Task: estimate the r2SCAN meta-GGA result for the 193Ir Mössbauer spectrum of Sc2Ir3Si (P63/mmc).
Answer: quadrupolar splitting for Ir -4.45 mm/s, Vzz at the Ir nucleus -26.3 ×10²¹ V/m² and Ir-site field-gradient asymmetry parameter 0.79

Task: estimate the r2SCAN+rVV10 result for the 197Au Mössbauer spectrum of triclinic AuCsBr2Cl6 (P1).
Answer: quadrupolar splitting for Au -0.25 mm/s, Vzz at the Au nucleus -2.23 ×10²¹ V/m² and Au-site field-gradient asymmetry parameter 0.66

Task: estimate the r2SCAN+rVV10 result for the 197Au Mössbauer spectrum of trigonal Au2PuCsSb2 (P-3m1).
Answer: quadrupolar splitting for Au 3.93 mm/s, Vzz at the Au nucleus 37.0 ×10²¹ V/m² and Au-site field-gradient asymmetry parameter 0.02

Task: estimate the r2SCAN meta-GGA result for the 197Au Mössbauer spectrum of tetragonal Au4Ag3Mg (I4/mmm).
Answer: quadrupolar splitting for Au -0.75 mm/s, Vzz at the Au nucleus -6.23 ×10²¹ V/m² and Au-site field-gradient asymmetry parameter 0.93

Task: estimate the r2SCAN+rVV10 result for the 197Au Mössbauer spectrum of CuAuIn2Se4 (I-42m).
Answer: quadrupolar splitting for Au 0.14 mm/s, Vzz at the Au nucleus 1.29 ×10²¹ V/m² and Au-site field-gradient asymmetry parameter 0.00

Task: estimate the r2SCAN meta-GGA result for the 193Ir Mössbauer spectrum of tetragonal IrNi2Hf5 (I4/mcm).
Answer: quadrupolar splitting for Ir -0.42 mm/s, Vzz at the Ir nucleus -2.74 ×10²¹ V/m² and Ir-site field-gradient asymmetry parameter 0.00

Task: estimate the r2SCAN+rVV10 result for the 197Au Mössbauer spectrum of orthorhombic AuLaBaTeSe2 (Cmcm).
Answer: quadrupolar splitting for Au 0.65 mm/s, Vzz at the Au nucleus 5.61 ×10²¹ V/m² and Au-site field-gradient asymmetry parameter 0.77

Q: What does r2SCAN meta-GGA give for the 193Ir Mössbauer spectrum of tetragonal Ga2IrRuCa (P4/nmm)?
A: The quadrupolar splitting for Ir is -2.24 mm/s, the Vzz at the Ir nucleus is -14.5 ×10²¹ V/m² and the Ir-site field-gradient asymmetry parameter is 0.00.

Task: estimate the r2SCAN meta-GGA result for the 193Ir Mössbauer spectrum of orthorhombic PdIrNb14 (Cmmm).
Answer: quadrupolar splitting for Ir 3.87 mm/s, Vzz at the Ir nucleus 24.8 ×10²¹ V/m² and Ir-site field-gradient asymmetry parameter 0.27

Task: estimate the r2SCAN+rVV10 result for the 197Au Mössbauer spectrum of hexagonal SnAuLa3Se7 (P6_3).
Answer: quadrupolar splitting for Au 3.83 mm/s, Vzz at the Au nucleus 36.1 ×10²¹ V/m² and Au-site field-gradient asymmetry parameter 0.00

Q: What does r2SCAN meta-GGA give for the 193Ir Mössbauer spectrum of monoclinic IrNi6Fe3 (P2_1/m)?
A: The quadrupolar splitting for Ir is -0.80 mm/s, the Vzz at the Ir nucleus is -5.00 ×10²¹ V/m² and the Ir-site field-gradient asymmetry parameter is 0.52.

Q: What does r2SCAN meta-GGA give for the 197Au Mössbauer spectrum of hexagonal InAuSr (P-6m2)?
A: The quadrupolar splitting for Au is 3.84 mm/s, the Vzz at the Au nucleus is 36.2 ×10²¹ V/m² and the Au-site field-gradient asymmetry parameter is 0.00.

Q: What does r2SCAN meta-GGA give for the 197Au Mössbauer spectrum of tetragonal Ga2AuPd7 (I4/mmm)?
A: The quadrupolar splitting for Au is 0.05 mm/s.

Task: estimate the r2SCAN meta-GGA result for the 193Ir Mössbauer spectrum of tetragonal InIr2Nb2Sb (I-42d).
Answer: quadrupolar splitting for Ir 1.11 mm/s, Vzz at the Ir nucleus 6.49 ×10²¹ V/m² and Ir-site field-gradient asymmetry parameter 0.84

Q: What does r2SCAN+rVV10 give for the 197Au Mössbauer spectrum of monoclinic AuAgBa4I2 (P2/m)?
A: The quadrupolar splitting for Au is -0.51 mm/s, the Vzz at the Au nucleus is -4.79 ×10²¹ V/m² and the Au-site field-gradient asymmetry parameter is 0.25.

Q: What does r2SCAN meta-GGA give for the 197Au Mössbauer spectrum of tetragonal AuRh2Ru (P4/mmm)?
A: The quadrupolar splitting for Au is 0.73 mm/s, the Vzz at the Au nucleus is 6.89 ×10²¹ V/m² and the Au-site field-gradient asymmetry parameter is 0.00.

Task: estimate the r2SCAN meta-GGA result for the 193Ir Mössbauer spectrum of Ca2BiIrO8 (Cmmm).
Answer: quadrupolar splitting for Ir 2.03 mm/s, Vzz at the Ir nucleus 12.7 ×10²¹ V/m² and Ir-site field-gradient asymmetry parameter 0.48

Task: estimate the r2SCAN meta-GGA result for the 197Au Mössbauer spectrum of rhombohedral AuCu2MgSc4 (R-3m).
Answer: quadrupolar splitting for Au 0.90 mm/s, Vzz at the Au nucleus 8.48 ×10²¹ V/m² and Au-site field-gradient asymmetry parameter 0.00

Q: What does r2SCAN meta-GGA give for the 197Au Mössbauer spectrum of tetragonal AuPtMg2Sr (I4mm)?
A: The quadrupolar splitting for Au is -2.81 mm/s, the Vzz at the Au nucleus is -26.4 ×10²¹ V/m² and the Au-site field-gradient asymmetry parameter is 0.00.

Q: What does r2SCAN meta-GGA give for the 197Au Mössbauer spectrum of cubic AuRhV6 (Pm-3)?
A: The quadrupolar splitting for Au is -0.07 mm/s, the Vzz at the Au nucleus is -0.64 ×10²¹ V/m² and the Au-site field-gradient asymmetry parameter is 0.76.

Q: What does r2SCAN meta-GGA give for the 197Au Mössbauer spectrum of monoclinic In3Au2La2 (C2/m)?
A: The quadrupolar splitting for Au is 0.75 mm/s, the Vzz at the Au nucleus is 7.07 ×10²¹ V/m² and the Au-site field-gradient asymmetry parameter is 0.14.

Q: What does r2SCAN meta-GGA give for the 193Ir Mössbauer spectrum of triclinic IrCsHF6 (P1)?
A: The quadrupolar splitting for Ir is -4.98 mm/s, the Vzz at the Ir nucleus is -30.0 ×10²¹ V/m² and the Ir-site field-gradient asymmetry parameter is 0.69.

Q: What does r2SCAN meta-GGA give for the 119Sn Mössbauer spectrum of La3Sn2 (P4/mbm)?
A: The quadrupolar splitting for Sn is -1.44 mm/s and the Vzz at the Sn nucleus is 17.1 ×10²¹ V/m².

Q: What does r2SCAN meta-GGA give for the 193Ir Mössbauer spectrum of orthorhombic Au5IrSc6 (Cmmm)?
A: The quadrupolar splitting for Ir is 0.63 mm/s, the Vzz at the Ir nucleus is 3.74 ×10²¹ V/m² and the Ir-site field-gradient asymmetry parameter is 0.74.